Simulation summary

Compound	Space group	Case	Method	Remark	Result
Ge1 Se1 Te1	Pmm2	2D slab, 1L nanosheet	DFT (LDA)	-	energy of cleavage 0.4 J m-2
La3 P2(11-20) surface	R-3m	8.3 Å thick layer	r²SCAN+SOC	-	work function Φ 2.6 eV
ordered Ta0.5Nb0.5Co(0 1 0) surface	P2_1/m	5.9 Å thick layer	DFT (LDA)	doubtful: it includes the strain energy of another functional's geometry	surface formation energy 3.0 J m-2
Cd3 Mg2 Se2 Te3	Imm2	-	DFT-PBEsol	-	calculated minimum direct energy gap 1.023 eV
As1 Ba2 Ge1 Pt6	R-3m	-	DFT-r2SCAN	-	cell length a 6.713 Å; cell length c 16.71 Å; crystal density 12.17 g/cm3; avg. NN distance rNN 2.624 Å; smallest interatomic separation 2.449 Å
M-type LuTaO4	C2/c	Ca substituting for Ta, 1 in 4	HISS	-	calculated maximum bandgap in the neighbourhood of the Fermi energy 2.981 eV; calculated energy gap between occupied and unoccupied states 0.397 eV; net μ_spin per cell 3 μB; largest local magnetic moment (spin contribution) 0.759 μB
Sn3S5Se	P31m	sheet, 2 layers	DFT (LDA)	doubtful	electron affinity (EA) 5.3 eV
Al4 Pt2 Ti1 W1	Pmm2	neutral platinum-on-aluminum antisite defect (PtAl) (site 4 of 4), 32-atom supercell, referenced to the pure elements	DFT-r2SCAN	-	formation energy E_f 0.6 eV
Bi2 Sb1 Te1	R-3m	-	SOGGA	-	density of states N(E) averaged over approximately EF ± 0.2 eV 0.648 states/eV per atom; mean Fermi velocity ⟨vF⟩ 10.08 10⁵ m/s
Na1 P2 S6 Sc1	Fdd2	-	r²SCAN+D3(BJ)-ATM	-	calculated maximum bandgap in the neighbourhood of the Fermi energy 2.941 eV; calculated energy gap between occupied and unoccupied states 2.941 eV
Mo1 Ta3 W2	Cmmm	neutral molybdenum-on-tantalum antisite defect (MoTa) (next to 2 Mo and 6 W), 36-atom supercell, referenced to the pure elements	PET-OMat-S (machine-learned potential)	-	formation energy E_f 0.1 eV
Al2 Ga3 N6 Sc1	R3	neutral vacant aluminum site (VAl) (site 1 of 2), 48 atoms per supercell	SCAN+rVV10	-	net μ_spin per cell 3 μB; largest local magnetic moment (spin contribution) 0.475 μB
Rb2CdSe2O6	R-3m	Sb substituting for Se, 1 in 6	DFT-PBEsol	-	net μ_spin per cell 1 μB; largest local magnetic moment (spin contribution) 0.176 μB
Au1 Nb4(1 0 0) surface	C2/m	6.7 Å thick layer	DFT-HSE06	doubtful: it includes the strain energy of another functional's geometry	surface formation energy 3.5 J m-2
Pd3 S2 Sb2	I2_13	neutral boron interstitial defect (B_i), 28-atom supercell, referenced to the pure elements	MS1	doubtful: it includes the strain energy of another functional's geometry	formation energy E_f 1.9 eV
Ag1 Al2 Cu1 Pt1 Rh1 Ti2	I-4	-	DFT-PBEsol	-	density of states N(E) averaged over approximately EF ± 0.4 eV 0.575 states/eV per atom; mixing energy relative to Ti2RhPtCu2Al2 and Ti2RhPtAg2Al2 in the P-4m2 structure 1.959 meV atom⁻¹